We ran BEEF-vdW on tetragonal Ag1 Sc1 Te2 (P-4m2) (remark: doubtful: it relaxed to a cell whose proportions differ from the given one's by over 8%) and found that its energy relative to the P-3m1 phase is 29.11 meV atom⁻¹.

We ran RPA@r2SCAN on tetragonal Ti1 W2 (I4/mmm) and found that its energy relative to the P-3m1 phase is 49.46 meV atom⁻¹.

We ran WC on Hf2N (R-3m) (remark: doubtful: it includes the strain energy of another functional's geometry) and found that its energy relative to the P-3m1 phase is 65.55 meV atom⁻¹.